* gas-phase reaction Al(CH3CH(CH2)CH3)2(EtCp) → Al(CH3CH(CH2)CH3)(EtCp) + CH3CH(CH2)CH3: a collision-limit estimate on PBE0-D3(BJ) with Lindemann falloff (remark: not checked against measurements) common logarithm of an upper bound to k in s⁻¹ at 300 °C, N2 bath gas at 100 Pa -6.1
* B4 ZnO, point defect O(i), charge 0, C1 but nearly Cs symmetry, local vibrational mode: the 4th highest of 4, in a phonon gap: DFT-r2SCAN (remark: its lab check passed, but had no case like this) harmonic frequency ω 308 1/cm, ¹⁸O-labelled mode wavenumber in the harmonic approximation (label replacing the ¹⁶O of the defect) 303 1/cm, localized-mode frequency in the harmonic approximation with an O at 1.47 Å from the defect's O labeled as ¹⁸O rather than ¹⁶O 304 1/cm
* H/ML-MoS2 at 8.6 H per nm², periodic surface cell, 1.40 nm² in area: r2SCAN+rVV10 (remark: a rebuilt layer, which a real surface needn't reach) pre-modification mean Bader charge of surface Mo that becomes bonded to 2 added H 1.33 e, final-state mean Bader charge of surface molybdenum bonded to 2 added H 1.29 e, ⟨d(Mo–S)⟩ of the intact back bonds before modification for surface Mo bonded to 2 of the added H atoms 2.403 Å, avg. Mo-S back bond length, modified surface, intact bonds, surface Mo with 2 added H 2.453 Å
* cubic Sc2O3, point defect Al(Sc), global-minimum configuration found for each charge state: DFT-HSE06 (remark: not checked against measurements) (-/0) defect level above the top of the valence band 5.59 eV, pressure coefficient of the energy separation from the VBM up to the (0/-1) level 18 meV/GPa, pressure coefficient of the (0/-1) transition level relative to the conduction band, as depth below the CBM -10 meV/GPa
* Co (P6_3/mmc), decohesion at a (0001) layer of interstitial hydrogen atoms, H sheet density 19.12 nm⁻² (1 per primitive in-plane cell), no net charge, cleaved between atomic layers 1.98 Å apart, then relaxed with H on the surface: DFT-PBEsol work function (of the face with H) 4.92 eV
* monoclinic (P21/c) ZrO2 with N on 3.12% of the anion sites and F on 3.12% of the anion sites, relaxed lattice, Zr32O60N2F2 simulation cell: DFT (LDA) mean static dielectric constant at fixed strain 19.2, lowest principal static κ at fixed strain 16.1, intermediate principal static dielectric constant at constant strain 20.3, largest principal low-frequency dielectric constant, clamped (fixed strain) 21.3
* zinc-blende InAs (F-43m), point defect P(In), +2 charge state, 1 × 10²⁰ defects per cm³, excluding phonon scattering by free carriers: PBEsol (partly with r2SCAN force constants) + T-matrix and Boltzmann transport (remark: the same calculation in r2SCAN missed its lab check on dopants that give free carriers; the defect's scattering is probably a little low; the host's gap nearly or wholly closes in this functional) reduction in lattice thermal conductivity at room temperature 32 %, defect contribution to the thermal resistivity at room temperature 23 m K/kW
* PtSi (102) (Pnma), outer planes as cut: Pt/Pt/Si/Pt at depths of 0.0/0.6/1.2/1.3 Å, axes: 5.7 × 3.6 × 6.0 Å: optB88-vdW//rev-vdW-DF2 (remark: not checked against measurements) work function 4.91 eV; vs lab value: PtSi (Pnma): work function 4.97 eV
* polar o-phase of Hf0.5Zr0.5O2 (Pca2₁), fully relaxed Hf16Zr16O64 supercell, one special quasi-random structure: DFT-HSE06 (remark: not checked against measurements) average high-frequency dielectric constant ε∞ 4.56
* an isolated pair of neutral Mn and Pt atoms, lowest electronic state found, head-on collision, by centre-of-mass energy: scalar-relativistic MP2 (remark: not checked against measurements; lacks spin-orbit coupling, which matters here) internuclear separation at closest approach for E = 10 eV 1.526 Å, internuclear separation at closest approach for E = 100 eV 1.077 Å
* gaseous NiBr2, name: nickel dibromide: ωB97M-V//ωB97X-D3(BJ) lowest-energy spin multiplicity 3
* oxidation of the Si–H bond in the silicon cluster model Si(SiH3)(OH)2–H by aqueous H2O2, microsolvated by 3 additional H2O, c(etchant) = 1 mol/L, oxidation in multiple steps: PBE0-D3(BJ)/SMD//B3LYP-D4 (remark: this method missed its lab check; the change with temperature is unreliable) log10(k_Eyring/s⁻¹) per bond at 80 °C with 1 mol/L etchant -3.6
* BN (F-43m), vacancy of B, charge -1, spin 1, about Cs symmetry, nucleus: N with 4 B at 1.56 to 1.58 Å, 2.44 Å from the atom with the most spin, mean of 2 alike: DFT-HSE06 smallest-magnitude principal value of the ¹⁴N hyperfine tensor 2.27 MHz, ¹⁴N principal hyperfine coupling constant (middle by magnitude) 2.30 MHz, largest-magnitude principal value of the ¹⁴N hyperfine tensor 5.85 MHz, core-polarization contribution to the ¹⁴N isotropic hyperfine coupling constant -1.05 MHz
* OH-covered amorphous SiO2 (4.1 nm⁻²), etch step (*O)3Si(OH) + SF4(g) → (*O)3SiF + SF3(OH)(g) (SF4 replacing OH), starting geometry around one Si atom: Si-O bonds of 1.59, 1.61, 1.64 and 1.65 Å, in a cell of 1.45 nm²: ωB97M-V//r2SCAN+rVV10 with a CCSD(T) cluster correction (remark: not checked against measurements; one patch of a glass that a learned potential made; one site of one small amorphous model; the surface is metastable, as it has a lower form) reactant adsorption energy before reaction (negative means binding) -0.44 eV, net reaction energy including product desorption, relative to the separated reactants -0.44 eV, reaction energy before product desorption, relative to the separated reactants -0.65 eV
* the reaction Al(N(CH3)2)F2* → AlF2* + N(CH3)2* on Al/Ni-terminated NiAl(110): r2SCAN+rVV10//rev-vdW-DF2 (remark: the same calculation in rev-vdW-DF2 missed its lab check) ETS − EIS, with the adsorbed reactant as initial state 1.11 eV, transition-state energy relative to the gas-phase reactant -1.49 eV
* low-density amorphous structure of InGaZnO4 at 4.75 grams per cubic centimetre, In atom (bonded to 5 O; 3.65 Å from the defect) at an O vacancy (charge 0; the missing O was bonded to 1 In, 1 Ga and 1 Zn; nearest metals In at 1.6 Å, Ga at 1.7 Å, Zn at 1.8 Å, In at 3.7 Å and Zn at 4.0 Å): DFT-r2SCAN (remark: such values missed their lab check, which had only other elements; a learned potential made the glass) ¹¹⁵In NQCC (C_Q) -152 MHz, quadrupolar asymmetry 0.65
* gas-phase dissociation Hf(OMe)4 → Hf(OMe)3 + OCH3: ωB97M-V//ωB97X-D3(BJ) (remark: not checked against measurements) bond dissociation energy at 0 K 5.08 eV
* 3.12 cat.% Al + 3.12 cat.% Sc co-doped tetragonal ZrO2 (P42/nmc) with compensating O vacancies on 1.56% of O sites, fully relaxed Zr30AlScO63 supercell, one special quasi-random structure: DFT-PBEsol (remark: the same calculation in r2SCAN+rVV10 missed its lab check) energy difference from the polar Pca2_1 phase, E − E(Pca2_1) 1.7 meV per formula unit
* Mg/O co-substituted wurtzite AlN (2.08% of cation sites Mg, 2.08% of anion sites O), fully relaxed Al47MgN47O supercell, one special quasi-random structure: r2SCAN+rVV10 (remark: not checked against measurements) a-axis lattice constant 3.108 Å, c-axis lattice constant 4.974 Å
* Al (Fm-3m), cleavage along a (111) plane doped with W at Al sites, 3.63 W atoms/nm² (1 per 4 primitive surface cells), charge-neutral supercell, cleaved between atomic layers 2.30 Å apart: DFT-r2SCAN (remark: not checked against measurements) change in rigid work of separation per W atom relative to the pure crystal 0.76 eV, critical cleavage stress σc for rigid separation 16.9 GPa, relative change in peak traction with respect to the pure crystal 24.4 %
* wurtzite-type AlN containing Hf at 6.25% of cation sites and charge-balancing cation vacancies at 2.08% of cation sites, zero external stress, single Al44Hf3N48 SQS cell, concerted ferroelectric switching via layered hexagonal geometry: DFT-PBEsol (remark: not checked against measurements) ferroelectric switching energy barrier 145.6 meV per formula unit, ΔE(reversed − initial), same dopant site occupancy 2.3 meV per formula unit, spontaneous polarization Ps (half the switched charge along c) 127.1 μC/cm²
* fully strained (unrelaxed in-plane) epitaxial Ru layer on Os(0001), 1 ML thick: r2SCAN+rVV10 electron work function 5.03 eV, shortest distance between the first layer and substrate Os atoms 2.59 Å, QTAIM (Bader) charge per atom of the first layer -0.05 e, size of the outermost atomic layer's Hirshfeld spin moment, per atom 0.00 μB, d-band center of the top layer relative to the Fermi level -1.64 eV
* a single C adatom on Ru(0001): r2SCAN+rVV10 (remark: this method missed its lab check on barriers; the program warned about an electronic state) adatom migration barrier for hopping in the most favorable direction 0.796 eV
* amorphous Ga-Zn mixed oxide with a molar Ga-to-Zn ratio of 1:2, O vacancy (charge +1; the missing O was bonded to 4 Zn; nearest metals Zn at 1.8 Å, Zn at 2.4 Å, Zn at 2.5 Å, Zn at 2.5 Å and Ga at 3.2 Å): DFT-r2SCAN (remark: not checked against measurements; a learned potential made the glass; this form is never the stable one in HSE06) standard deviation of the full EPR spectrum due to In, Ga and H hyperfine splittings 2.5 mT, standard deviation of the complete electron paramagnetic resonance line shape from hyperfine coupling to all indium, gallium and hydrogen nuclei but the single largest contributor 2.0 mT, spin delocalization (participation ratio, fraction of the ~160-atom cell) 0.053